First-principles data

When Ba2Cu(AsO4)2 [C2/m] is calculated with r2SCAN, the ρ_calc is 4.56 g/cm^3, the energy above the lowest-energy combination of other phases is 4 meV per atom and the atomization energy per atom is 4.82 eV/atom.
When MnFe4Si3 [Im-3m] is calculated with r2SCAN, the ρ_calc is 7.25 g/cm^3, the energy above the lowest-energy combination of other phases is 44 meV per atom, the atomization energy per atom is 4.73 eV/atom and the DOS at EF is 0.27 per eV per atom.
We ran r2SCAN on intermetallic Th2NiIr [#11] and found that its ρ_calc is 13.09 g/cm^3, its energy above the lowest-energy combination of other phases is -22 meV per atom, its atomization energy per atom is 6.68 eV/atom and its DOS at EF is 0.59 per eV per atom.
When Sc2NH [P3m1] is calculated with r2SCAN+rVV10, the ρ_calc is 3.61 g/cm^3, the energy above the lowest-energy combination of other phases is 59 meV per atom, the atomization energy per atom is 5.26 eV/atom and the DOS at EF is 0.42 per eV per atom.
We ran r2SCAN on sodium copper selenide (NaCu4Se3) [#123] and found that its ρ_calc is 5.85 g/cm^3, its energy above the lowest-energy combination of other phases is 36 meV per atom, its atomization energy per atom is 3.41 eV/atom and its DOS at EF is 0.36 per eV per atom.
When ordered ZnSe0.8S0.2 [#44] is calculated with r2SCAN+rVV10, the ρ_calc is 5.15 g/cm^3, the energy above the lowest-energy combination of other phases is 5 meV per atom and the atomization energy per atom is 3.08 eV/atom.
When YAlSe3 [Pm] is calculated with r2SCAN+rVV10, the ρ_calc is 4.22 g/cm^3, the energy above the lowest-energy combination of other phases is 25 meV per atom and the atomization energy per atom is 4.81 eV/atom.
When LiHfSe2 [P-3m1] is calculated with r2SCAN+rVV10, the ρ_calc is 7.32 g/cm^3, the energy above the lowest-energy combination of other phases is 14 meV per atom, the atomization energy per atom is 4.90 eV/atom and the DOS at EF is 0.34 per eV per atom.
When nickel niobate [#60] is calculated with r2SCAN+U, the ρ_calc is 5.61 g/cm^3 and the energy above the lowest-energy combination of other phases is -41 meV per atom.
When Ni2Co(PO4)2 [#14] is calculated with r2SCAN+U, the ρ_calc is 4.33 g/cm^3 and the energy above the lowest-energy combination of other phases is 2 meV per atom.
We ran PBEsol on intermetallic Ti4Zn3Al [#47] and found that its ρ_calc is 5.72 g/cm^3, its energy above the lowest-energy combination of other phases is 3 meV per atom and its DOS at EF is 1.06 per eV per atom.
When intermetallic Hf3Co8Zn [#160] is calculated with r2SCAN, the ρ_calc is 11.23 g/cm^3, the energy above the lowest-energy combination of other phases is 9 meV per atom, the atomization energy per atom is 5.10 eV/atom and the DOS at EF is 0.97 per eV per atom.